Simulation summary

compound  symmetry  case  functional  remark  result
amorphous ternary oxide containing indium and gallium in a mole ratio of 2 to 1  -  In atom (neighbours O at 2.03, 2.07, 2.16, 2.19 and 2.21 Å; nearest metal Ga at 2.96 Å; 2.46 Å from the defect) at an O vacancy (charge +1; the missing O was bonded to 4 In; nearest metals In at 2.1 Å, In at 2.2 Å, In at 2.4 Å, In at 2.5 Å and Ga at 3.4 Å)  LAK on r2SCAN geometries  a learned potential made the glass; it may ionize in a larger cell; this form is never the stable one in HSE06  spin-up minus spin-down s-electron count in the atomic PAW sphere 0.006 electrons; spin-up minus spin-down p occupancy of the atom's PAW sphere 0.003 electrons; d contribution to the atomic spin moment inside the PAW sphere 0.001 electrons
amorphous InGaZnO4 with 6.9 OH/nm²  -  reaction HfCl4 → HfCl3* + Cl* at a full inhibitor layer of butanethiol (bound by BuSH + OH* → C4H9S* + H2O; 5.2 per nm²), less one molecule per cell,, 1.16 nm² cell, gas at 10 Pa  transition-state theory on optB88-vdW//r2SCAN+rVV10  not checked against measurements; from a constrained structure, not a true saddle; one patch of a glass that a learned potential made; the slab has a lower form; the top may be a constrained point on the way into the layer; with estimated vibrations  log10 of the net rate per site in s⁻¹ at 150 °C, for this reaction in the absence of competing ones 3.2; log10 of the net rate per site in s⁻¹ at 250 °C, for this reaction in the absence of competing ones 2.5; log10 of the net rate per site in s⁻¹ at 350 °C, for this reaction in the absence of competing ones 1.1
silicon  -  Mo in an interstitial position, neutral, 1e20 defects/cm³  PBEsol (partly with r2SCAN force constants) + T-matrix and Boltzmann transport  the same calculation in r2SCAN missed its lab check; from a small supercell, whose images affect the defect strongly  average rate of phonon scattering by defects at 1 THz 0.43 ns⁻¹; average rate of phonon scattering by defects at 1.5 THz 2.6 ns⁻¹; average rate of phonon scattering by defects at 2 THz 10 ns⁻¹; average rate of phonon scattering by defects at 3 THz 120 ns⁻¹; average rate of phonon scattering by defects at 4 THz 150 ns⁻¹; average rate of phonon scattering by defects at 6 THz 210 ns⁻¹
Ru (0001), bare  -  reaction Ru(C6H6)(chd) → C12H13Ru* + H* (by C-H scission; Ru(C6H6)(chd) = (benzene)(1,3-cyclohexadiene)ruthenium) at a full inhibitor layer of aniline (bound by aniline → C6H6N* + ½ H2; 1.9 per nm²), less one molecule per cell,, 1.57 nm² cell, gas at 10 Pa  transition-state theory on optB88-vdW//r2SCAN+rVV10  not checked against measurements; an unconfirmed saddle; with estimated vibrations  activation energy of the reaction from the adsorbed state, from the local Arrhenius slope at 250 °C 0.40 eV; lg(k/s⁻¹) for the reaction starting from the adsorbed state, 250 °C 9.2; log10 of the rate constant of the reverse reaction in s⁻¹ at 250 °C 10.1; log10 of the reactive uptake coefficient at 250 °C 0.0
Cu2O  Pn-3m  interstitial H next to interstitial H, in its lowest form at each charge  DD-r2SCAN  the supercell may bias an open shell's anisotropy; not checked against measurements  P_min (q = +1, EF at VBM), lowest principal value of the elastic dipole tensor Pij (P > 0 for expansion) 9.1 eV; elastic dipole P_mid (intermediate eigenvalue, positive for outward expansion of the crystal), charge +1, EF = VBM 9.6 eV; maximum principal elastic dipole, charge +1, EF − E_VBM = 0 (positive for expansion) 11.5 eV
an isolated pair of neutral Cs and Bi atoms  -  lowest electronic state found, relative to the separate atoms  scalar-relativistic MP2  not checked against measurements  interatomic potential at 1 Å 409.5 eV; interatomic potential at 1.1 Å 269.3 eV
α-cristobalite SiO2(101) surface with 4.9 Si-H groups per nm²  -  reaction BuSH → SBu* + H* (by S-H scission, opening one of the surface's Si-O bonds; BuSH = butanethiol), 1.63 nm² cell, gas at 10 Pa  transition-state theory on ωB97M-V//r2SCAN+rVV10  r2SCAN+rVV10 missed its lab check on sticking probabilities; the product can fall back, so it assumes a further step that takes 1 s; with estimated vibrations  log10 of the net rate per site in s⁻¹ at 150 °C, for this reaction in the absence of competing ones -25.8; log10 of the net rate per site in s⁻¹ at 250 °C, for this reaction in the absence of competing ones -23.5; log10 of the net rate per site in s⁻¹ at 350 °C, for this reaction in the absence of competing ones -22.0; log10 of the net rate per site in s⁻¹ at 450 °C, for this reaction in the absence of competing ones -20.8
neutral Mg atom interacting with a neutral Ge atom in vacuum  -  lowest electronic state found, relative to the separate atoms  scalar-relativistic PBE0  not checked against measurements  interatomic potential at 1.8 Å 2.775 eV; interatomic potential at 2 Å 0.529 eV; interatomic potential at 2.2 Å -0.551 eV; interatomic potential at 2.4 Å -0.982 eV
slab model of the orthorhombic Pca21 ZrO2 (111) surface (free-standing, 2 cation layers)  -  polar axis c, with 4 H2O taken up on each face per 46 Å² cell  HSE06 on r2SCAN+rVV10 geometries  the same calculation in r2SCAN+rVV10 missed its lab check; includes the effect of the field from its faces' net charge  [E(slab + n H2O) − E(bare slab) − n E(H2O)]/n -0.945 eV
fluorine-assisted abstraction H2O* + F* → HF* + OH* on Mo(110) precovered with 10.7 F per nm²  -  1.12 nm² cell  harmonic transition-state theory on rev-vdW-DF2  this method missed its lab check on clean surfaces' barriers; the layer rearranges into a higher form than its reference, and a lower one may exist; the layer has a lower arrangement that the search missed  log10 of the forward rate constant in site⁻¹ s⁻¹ at 200 °C and unit coverages 7.1; log10 of the forward rate constant in site⁻¹ s⁻¹ at 300 °C and unit coverages 8.4; log10 of the forward rate constant in site⁻¹ s⁻¹ at 400 °C and unit coverages 9.4
clean (111)-oriented copper surface  -  one impact of a neutral 35 eV Ar atom, incident along the normal, on a line that passes 0.71 Å from Cu at the top and 1.90 Å from Cu at the top, slab at 0 K, at the moment of the greatest force on the projectile  RPBE on r2SCAN geometries  not checked against measurements; one trajectory, not a mean  system potential energy measured from that of the unperturbed target and the free projectile 19.47 eV
h-boron nitride  P6_3/mmc, hexagonal  Al in an interstitial position  r2SCAN+rVV10 with HSE06 band edges  a lower state may be missing; the host's gap may be too narrow  charge-state transition level (0/+1) referenced to the VBM 4.00 eV; donor ionization energy (0/+1) 1.52 eV; acceptor ionization energy (-1/0) 4.57 eV; charge-state transition level (-1/0) under the CBM 0.94 eV
an isolated pair of neutral Ge and Ba atoms  -  lowest electronic state found, relative to the separate atoms  scalar-relativistic LDA  not checked against measurements  interatomic potential at 1.3 Å 60.30 eV; interatomic potential at 1.4 Å 40.42 eV; interatomic potential at 1.5 Å 26.77 eV; interatomic potential at 1.6 Å 17.41 eV; interatomic potential at 1.8 Å 6.643 eV; interatomic potential at 2 Å 1.667 eV
clean (-111) surface of monoclinic HfO2  -  ordered monolayer of the carboxylic acid C12H24O2 (R-COOH → RCOO* + H*, R = undecyl, H* on a surface anion), 4.58 molecules per nm², 2 per cell  rev-vdW-DF2  this kind of calculation missed its lab check; such changes were mostly too negative  ΔWF upon coating (vacuum-level offset, band bending not included) -1.42 eV
surface-bound SiCl2I on silicon-terminated NbSi2(10-12)  -  -  optB88-vdW//rev-vdW-DF2  the same calculation in rev-vdW-DF2 missed its lab check  E_f (vs. HCl(g), SiH4(g), HI(g), H2(g)) -3.56 eV
clean TiN(100)  -  ordered monolayer of the thiol C8H18S (R-SH → RS* + ½ H2, R = octyl), 3.2 molecules per nm², 2 per cell  BEEF-vdW on rev-vdW-DF2 geometries  this kind of calculation missed its lab check; such changes were mostly too negative  work function change upon coating 1.09 eV
iridium monosilicide  Pnma, orthorhombic  vacant Si site  RPBE + transition-state theory with r2SCAN vibrations  the same calculation in r2SCAN missed its lab check on diffusion in compounds; the perfect crystal would probably distort at 0 K; a lower path may exist; the crystal distorts easily, so it may depend on the cell; an unusually small prefactor, for which the harmonic approximation is untested  log10(D_defect,c / cm² s⁻¹) at 300 °C -15.7
Nb  Im-3m  Ag migration by the vacancy mechanism, path: the lowest for long-range travel, on Nb's site, paired with a vacancy of Nb  DFT (PBEsol)  a rival form or path lies close; this method missed its lab check  migration volume (positive if pressure raises the barrier) 1.0 Å3
the reaction Al(CH3CH(CH2)CH3)2(Cp)* → Al(CH3CH(CH2)CH3)(Cp)* + CH3CH(CH2)CH3* on Al-terminated θ-CuAl2(001)  -  -  rev-vdW-DF2  this method missed its lab check  forward activation barrier from the adsorbed reactant 0.30 eV; transition-state energy referenced to the vapor-phase reactant -0.96 eV
amorphous In-Ga oxide (In:Ga = 1:1)  -  O atom (bonded to 2 In and 1 Ga; to 3 In and 1 Ga without the defect; 2.14 Å from the defect) at interstitial H (charge +1; as a hydroxyl; nearest metals In at 2.6 Å, In at 2.7 Å, In at 2.7 Å, In at 3.0 Å and Ga at 3.0 Å)  LAK on r2SCAN geometries  such values missed their lab check; a learned potential made the glass; includes a lasting rearrangement of the glass  NQCC C_Q for ¹⁷O -1.64 MHz
amorphous multicomponent oxide with In, Ga and Zn cations in a mole ratio of 2:1:3  -  O atom (bonded to 2 In and 1 Zn; 3.30 Å from the defect) at interstitial H (charge +1; as a hydroxyl; nearest metals In at 2.3 Å, Zn at 2.5 Å, In at 2.6 Å, Zn at 3.0 Å and In at 3.1 Å)  HSE06 on r2SCAN geometries  such values missed their lab check; a learned potential made the glass  NQCC C_Q for ¹⁷O 3.91 MHz
dissociation of adsorbed SiI2CH3 into SiICH3* and I* on Si-terminated TaSi2(10-12)  -  -  harmonic transition-state theory on r2SCAN+rVV10//rev-vdW-DF2  the same calculation in rev-vdW-DF2 missed its lab check on barriers  log10(kf/s⁻¹) at 200 °C 11.6; log10(kf/s⁻¹) at 300 °C 11.8; log10(kf/s⁻¹) at 400 °C 11.9
neutral H atom interacting with a neutral In atom in vacuum  -  lowest electronic state found, head-on collision, by centre-of-mass energy  scalar-relativistic LDA  not checked against measurements  closest-approach distance at 1000 eV 0.1993 angstrom; closest-approach distance at 3000 eV 0.1067 angstrom
gas-phase dissociative ionization e⁻ + HfF2(NMe2)2 → HfF2(NMe2) + NMe2⁺ + 2 e⁻  -  -  PBE0-D3(BJ)//ωB97X-D3(BJ)  not checked against measurements; a ground state's spin is unsure; the ion is taken intact, though it has a lower isomer  thermochemical threshold at 0 K 12.55 eV